DFT results

NaLiB₄O₇ in Fdd2 / r²SCAN / ν of the strongest IR band 976 cm-1 / IR intensity of the most intense mode 1326 km/mol / total infrared absorption intensity 10352 km/mol / frequency of the highest polar LO mode 1492 cm-1
AgIn₂SbTe₂ in Cmc2₁, positive charge carriers (holes) / HSE06 + spin-orbit coupling / highest power factor normalised by the relaxation time at 300 K 5.4 ×10¹⁰ W/(m K² s) / highest power factor normalised by the relaxation time at 600 K 13 ×10¹⁰ W/(m K² s) / highest power factor normalised by the relaxation time at 900 K 20 ×10¹⁰ W/(m K² s)
La4O4Se3 in Amm2 / r²SCAN (remark: signs depend on the cell's orientation) / lattice-mediated part of the Pockels coefficient r51 5.30 pm/V / lattice-mediated part of the Pockels coefficient r13 6.91 pm/V / lattice-mediated part of the Pockels coefficient r33 1.02 pm/V / lattice-mediated part of the Pockels coefficient r23 -0.08 pm/V / lattice-mediated part of the Pockels coefficient r42 -0.08 pm/V
NdSF in P4/nmm, at 300 K / r²SCAN / 3rd-order/2nd-order force ratio in percent for thermal displacements with classical statistics 15 / percentage contribution of four-phonon processes to the scattering of heat-carrying phonons 5 / percentage contribution of tunneling to thermal conductivity 3